DFT results

monoclinic AgGaSn2Bi4 (space group Cm, no. 8) was studied in r²SCAN+rVV10, where its mean atomic volume equals 30.8 Å3/atom. monoclinic B2O3 (space group Cc, no. 9) was studied in G₀W₀@r²SCAN, where its lowest direct QP gap from one-shot GW starting from r2SCAN equals 10.32 eV and its ΔE_g (direct minus fundamental, G0W0 from r²SCAN) equals 0.07 eV. When Be2SiO4 (phenacite, R-3) is measured, the shear modulus is 98.9 GPa (single crystal, 298 K, isotropic average). monoclinic Be2SiO4 (space group Pc, no. 7) was studied in DFT (r2SCAN), where its shear modulus equals 98 GPa and its Young's modulus E equals 239 GPa. Within r²SCAN+rVV10, triclinic BiMoO3 (space group P-1, no. 2) is found to have a mean atomic volume of 15.3 Å3/atom. Within r²SCAN+rVV10, the orthorhombic AlSI(120) surface (space group Pca21, no. 29) is found to have a γ_surf of 0.22 J m⁻². Experiment gives NbBe12 (D2b, I4/mmm) a bulk modulus of 177 GPa. NbBe12 (space group Cmcm) was studied in DFT (r2SCAN), where its incompressibility equals 138 GPa. Within r²SCAN+rVV10, hexagonal Rh5As2 (space group P63cm, no. 185) is found to have a ρ_calc of 11.19 g/cm³, an energy above the convex hull of competing phases of 173 meV per atom, a cohesive energy of 5.31 eV/atom and a DOS at E_F of 0.87 per eV per atom. Within r²SCAN+U, rhombohedral NiCr3O6 (space group R-3m, no. 166) is found to have a ΔH_f of -1.82 eV/atom. Within DFT (r2SCAN), Ti4CrMnInAl (space group Pmm2) is found to have a mean atomic volume of 16.7 Å3/atom. Within r²SCAN+rVV10, hexagonal Ti2AuZnSb3 (space group P63mc, no. 186) is found to have a ΔH_f of -0.20 eV/atom. Within r²SCAN+rVV10, triclinic Sc7Zr2S11 (space group P-1, no. 2) is found to have an incompressibility of 95 GPa. tetragonal LaRh2Pt5Al4 (space group I4/mmm, no. 139) was studied in DFT (r2SCAN), where its net spin moment equals 0.00 μB per atom. monoclinic Au2Hf2O5 (space group P21/c, no. 14) was studied in DFT (r2SCAN), where its ΔH_f equals -2.47 eV/atom. tetragonal MgTa2Mn (space group P4/nmm, no. 129) was studied in DFT (r2SCAN) (remark: the magnetic order is undecided), where its net spin moment equals 0.07 μB per atom. Within DFT (r2SCAN), monoclinic BaTeO2(SO4) (space group P21, no. 4) is found to have a ΔH_f of -1.89 eV/atom. Within r²SCAN+rVV10, Mg2CoSe3 (space group Cm) is found to have a mean atomic volume of 20.5 Å3/atom. Heusler ScAu2In was studied in DFT (r2SCAN), where its incompressibility equals 117 GPa. monoclinic Mo9Si (space group C2/m, no. 12) was studied in DFT (r2SCAN), where its energy above the convex hull of competing phases equals 62 meV per atom, its cohesive energy equals 5.60 eV/atom and its DOS at E_F equals 0.45 per eV per atom. tetragonal CrNb8VO7 (space group P4/mmm, no. 123) was studied in DFT (r2SCAN), where its ΔH_f equals -1.80 eV/atom. monoclinic Zn3VO5 (space group P21, no. 4) was studied in r²SCAN+U, where its ΔH_f equals -1.90 eV/atom. orthorhombic Mn3Zn2Ge5 (space group Cmcm, no. 63) was studied in DFT (r2SCAN) (remark: the magnetic order is undecided), where its maximum atomic magnetic moment μ_max equals 3.76 μ_B, its magnetisation μ_0M equals 0.00 T, its modulus of the electron spin polarization P(E_F) equals 0.00 % and its energy advantage of parallel spin alignment over the best alternative arrangement equals -71 meV per magnetic atom. Within DFT (r2SCAN), Li3GeS2 (space group R-3m) is found to have a ρ_calc of 2.45 g/cm³, an energy above the convex hull of competing phases of 32 meV per atom and a cohesive energy of 3.59 eV/atom. La6VN (space group I4mm) was studied in DFT (r2SCAN), where its maximum atomic magnetic moment μ_max equals 1.35 μ_B, its magnetisation μ_0M equals 0.00 T, its modulus of the electron spin polarization P(E_F) equals 0.00 % and its energy advantage of parallel spin alignment over the best alternative arrangement equals -115 meV per magnetic atom. Within r²SCAN+U, rhombohedral MnFeSc2O6 (space group R3m, no. 160) is found to have a maximum atomic magnetic moment μ_max of 3.83 μ_B, a magnetisation μ_0M of 0.00 T and an energy advantage of parallel spin alignment over the best alternative arrangement of -115 meV per magnetic atom. trigonal MnGeTeO6 (space group P321, no. 150) was studied in HSE06+D3, where its theoretical minimum vertical gap between the valence and conduction bands equals 2.11 eV and its ρ_calc equals 6.10 g/cm³. MnCuAl2 (space group P4/mmm) was studied in DFT (r2SCAN), where its mean atomic volume equals 13.4 Å3/atom. Cu2ZnAs2 (space group C2) was studied in r²SCAN+rVV10, where its ρ_calc equals 6.36 g/cm³, its energy above the convex hull of competing phases equals 56 meV per atom, its cohesive energy equals 3.28 eV/atom and its DOS at E_F equals 0.16 per eV per atom. LaBiO2 (space group P-1) was studied in r²SCAN+rVV10, where its ΔH_f equals -2.59 eV/atom. AgCu2Se2 (space group Pmma) was studied in r²SCAN+rVV10, where its energy above the convex hull of competing phases equals 39 meV per atom, its cohesive energy equals 3.48 eV/atom and its DOS at E_F equals 0.45 per eV per atom. BiSb2Se5 (space group P21/m) was studied in r²SCAN+rVV10, where its ΔH_f equals -0.30 eV/atom. Within HSE06+D3, Ti4OsCu (space group Cmmm) is found to have a theoretical energy gap of 0.00 eV. Within r²SCAN+rVV10, orthorhombic AgHgBr3 (space group Pmn21, no. 31) is found to have a ΔH_f of -0.47 eV/atom.